Computed values

the reaction Ru(CH2CHCH2)2(cod)(g) + 3/2 CH3OH(g) → Ru(s) + 14/3 CH3CHCH2(g) + 3/2 CO(g), cod: 1,5-cyclooctadiene
functional: rev-vdW-DF2
remark: this method missed its lab check, putting depositions too far uphill
reaction energy (electronic): 0.99 eV
reaction free energy ΔG(T = 200 °C, pi = 1 bar for each gas): -2.95 eV
reaction free energy ΔG(T = 300 °C, pi = 1 bar for each gas): -3.70 eV
reaction free energy ΔG(T = 400 °C, pi = 1 bar for each gas): -4.44 eV

reaction Ir(Me-amd)(CO)2(g) + 1/2 [AlI3]2(g) → IrAl(s) + CH3NC(CH3)NCH2(g) + 2 CO(g) + 1/2 H2(g) + 3/2 I2(g), Me-amd: N,N'-dimethylacetamidinate
functional: rev-vdW-DF2
remark: this method missed its lab check, putting depositions too far uphill
reaction energy (electronic): 3.95 eV
reaction free energy ΔG(T = 200 °C, pi = 1 bar for each gas): 1.42 eV
reaction free energy ΔG(T = 300 °C, pi = 1 bar for each gas): 0.97 eV
reaction free energy ΔG(T = 400 °C, pi = 1 bar for each gas): 0.52 eV

Mo(s) formation from MoO₂Cl₂(g) and 3 HCOOH(g) with 3 CO₂(g), 2 HCl(g) and 2 H₂O(g) as by-products
functional: RPBE//rev-vdW-DF2
remark: this method missed its lab check, putting depositions too far uphill
reaction energy (electronic): 0.39 eV
reaction free energy ΔG(T = 200 °C, pi = 1 bar for each gas): -1.53 eV
reaction free energy ΔG(T = 300 °C, pi = 1 bar for each gas): -1.89 eV
reaction free energy ΔG(T = 400 °C, pi = 1 bar for each gas): -2.25 eV

the reaction Co(iPr-amd)2(g) + 4 SiH3Cl(g) → CoSi2(s) + 2 CH3CCH(g) + 2 SiCl2(g) + 4 CH3CN(g) + C2H4(g) + 11 H2(g), iPr-amd: N,N'-diisopropylacetamidinate
functional: rev-vdW-DF2
remark: this method missed its lab check, putting depositions too far uphill
reaction energy (electronic): 11.21 eV
reaction free energy ΔG(T = 200 °C, pi = 1 bar for each gas): -0.96 eV
reaction free energy ΔG(T = 300 °C, pi = 1 bar for each gas): -3.09 eV
reaction free energy ΔG(T = 400 °C, pi = 1 bar for each gas): -5.23 eV

reaction 3 Ir(CH2CHCH2)(CO)3(g) + SiHCl3(g) + 5/2 H2(g) → Ir3Si(s) + 3 CH3CHCH2(g) + 9 CO(g) + 3 HCl(g)
functional: optB88-vdW//rev-vdW-DF2
remark: this method missed its lab check, putting depositions too far uphill
reaction energy (electronic): 4.98 eV
reaction free energy ΔG(T = 200 °C, pi = 1 bar for each gas): -1.25 eV
reaction free energy ΔG(T = 300 °C, pi = 1 bar for each gas): -2.49 eV
reaction free energy ΔG(T = 400 °C, pi = 1 bar for each gas): -3.71 eV

reaction NH3(g) → 3/2 H2(g) + 1/2 N2(g)
functional: r2SCAN+rVV10//rev-vdW-DF2
remark: not checked against measurements
reaction energy (electronic): 0.99 eV
reaction free energy ΔG(T = 200 °C, pi = 1 bar for each gas): 0.14 eV
reaction free energy ΔG(T = 300 °C, pi = 1 bar for each gas): 0.03 eV
reaction free energy ΔG(T = 400 °C, pi = 1 bar for each gas): -0.09 eV

reaction Ni(CO)4(g) + SiH3CH3(g) → NiSi(s) + 4 CO(g) + H2(g) + CH4(g)
functional: rev-vdW-DF2
remark: this method missed its lab check, putting depositions too far uphill
reaction energy (electronic): 1.39 eV
reaction free energy ΔG(T = 200 °C, pi = 1 bar for each gas): -1.18 eV
reaction free energy ΔG(T = 300 °C, pi = 1 bar for each gas): -1.68 eV
reaction free energy ΔG(T = 400 °C, pi = 1 bar for each gas): -2.17 eV

the reaction Ni(acac)2(g) + 2 SiH3CH3(g) → NiSi2(s) + 2 CH3C(O)CHCCH2(g) + 2 HCHO(g) + 5 H2(g), acac: acetylacetonate
functional: optB88-vdW//rev-vdW-DF2
remark: this method missed its lab check, putting depositions too far uphill
reaction energy (electronic): 6.44 eV
reaction free energy ΔG(T = 200 °C, pi = 1 bar for each gas): 1.58 eV
reaction free energy ΔG(T = 300 °C, pi = 1 bar for each gas): 0.74 eV
reaction free energy ΔG(T = 400 °C, pi = 1 bar for each gas): -0.10 eV

reaction 179/14 Ni2Si(s) + Ni(dmap)2(g) → 6/7 Ni31Si12(s) + 1/2 Si3N4(s) + SiO2(s) + 4 C(s) + 6 CH4(g), dmap: 1-dimethylamino-2-propoxide
functional: optB88-vdW//rev-vdW-DF2
remark: this method missed its lab check, putting depositions too far uphill
reaction energy (electronic): -10.15 eV
reaction free energy ΔG(T = 200 °C, pi = 1 bar for each gas): -13.87 eV
reaction free energy ΔG(T = 300 °C, pi = 1 bar for each gas): -14.53 eV
reaction free energy ΔG(T = 400 °C, pi = 1 bar for each gas): -15.18 eV

reaction IrCl(CO)3(g) + 1/2 H2(g) → Ir(s) + 3 CO(g) + HCl(g)
functional: optB88-vdW//rev-vdW-DF2
remark: this method missed its lab check, putting depositions too far uphill
reaction energy (electronic): 1.97 eV
reaction free energy ΔG(T = 200 °C, pi = 1 bar for each gas): 0.20 eV
reaction free energy ΔG(T = 300 °C, pi = 1 bar for each gas): -0.14 eV
reaction free energy ΔG(T = 400 °C, pi = 1 bar for each gas): -0.48 eV

reaction Rh(acac)3(g) + 3/2 BH3(g) → Rh(s) + 3/2 BH2OC(CH3)(CHC(CH3)(O))(g) + 3/2 Hacac(g), Hacac: acetylacetone (enol), acac: acetylacetonate
functional: r2SCAN+rVV10//rev-vdW-DF2
remark: this method missed its lab check, putting depositions too far uphill
reaction energy (electronic): -3.22 eV
reaction free energy ΔG(T = 200 °C, pi = 1 bar for each gas): -3.70 eV
reaction free energy ΔG(T = 300 °C, pi = 1 bar for each gas): -3.81 eV
reaction free energy ΔG(T = 400 °C, pi = 1 bar for each gas): -3.92 eV

the reaction 1/2 [RuF5]2(g) + 3/4 Si3H8(g) → RuSi(s) + 5/4 SiF4(g) + 3 H2(g)
functional: r2SCAN+rVV10//rev-vdW-DF2
remark: this method missed its lab check, putting depositions too far uphill
reaction energy (electronic): -11.52 eV
reaction free energy ΔG(T = 200 °C, pi = 1 bar for each gas): -13.08 eV
reaction free energy ΔG(T = 300 °C, pi = 1 bar for each gas): -13.38 eV
reaction free energy ΔG(T = 400 °C, pi = 1 bar for each gas): -13.68 eV

the reaction TiF4(g) + 5/2 [AlI3]2(g) + 7/2 H2(g) → TiAl(s) + 4 AlFI2(g) + 7 HI(g)
functional: RPBE//rev-vdW-DF2
remark: this method missed its lab check, putting depositions too far uphill
reaction energy (electronic): 8.04 eV
reaction free energy ΔG(T = 200 °C, pi = 1 bar for each gas): 4.54 eV
reaction free energy ΔG(T = 300 °C, pi = 1 bar for each gas): 3.89 eV
reaction free energy ΔG(T = 400 °C, pi = 1 bar for each gas): 3.25 eV

reaction Ru(acac)3(g) + 6 Al(CH3CH(CH2)CH3)3(g) → RuAl6(s) + Hacac(g) + 2 CH3CHCHC(CH3)O(g) + 18 CH3C(CH2)CH3(g) + 11/2 H2(g) + 2 H2O(g), Hacac: acetylacetone (enol), acac: acetylacetonate
functional: rev-vdW-DF2
remark: this method missed its lab check, putting depositions too far uphill
reaction energy (electronic): 9.27 eV
reaction free energy ΔG(T = 200 °C, pi = 1 bar for each gas): -8.68 eV
reaction free energy ΔG(T = 300 °C, pi = 1 bar for each gas): -11.97 eV
reaction free energy ΔG(T = 400 °C, pi = 1 bar for each gas): -15.26 eV

reaction TiBr4(g) + 3/2 SiH3Cl(g) → TiSi(s) + 1/2 SiHCl3(g) + 4 HBr(g)
functional: rev-vdW-DF2
remark: this method missed its lab check, putting depositions too far uphill
reaction energy (electronic): 3.05 eV
reaction free energy ΔG(T = 200 °C, pi = 1 bar for each gas): 1.86 eV
reaction free energy ΔG(T = 300 °C, pi = 1 bar for each gas): 1.63 eV
reaction free energy ΔG(T = 400 °C, pi = 1 bar for each gas): 1.40 eV

the reaction 9/2 [Cu(Me-amd)]2(g) + 9 [Al(CH3)2Cl]2(g) → Cu9Al4(s) + 9 Al(Me-amd)Cl2(g) + 5 Al(CH3)3(g) + 21 CH3(g), Me-amd: N,N'-dimethylacetamidinate
functional: rev-vdW-DF2
remark: this method missed its lab check, putting depositions too far uphill
reaction energy (electronic): 29.25 eV
reaction free energy ΔG(T = 200 °C, pi = 1 bar for each gas): 10.40 eV
reaction free energy ΔG(T = 300 °C, pi = 1 bar for each gas): 6.95 eV
reaction free energy ΔG(T = 400 °C, pi = 1 bar for each gas): 3.55 eV